Calculations on the (100) surface of Hf3NbCN2 (space group I4mm) (11.2 Å film) with r2SCAN yield a work function of 3.04 eV.
Calculations on the (100) face of Hf$_2$MoSi$_2$Ta (space group Pmn2$_1$) (5.3 Å film) with LDA yield a work function of 4.15 eV.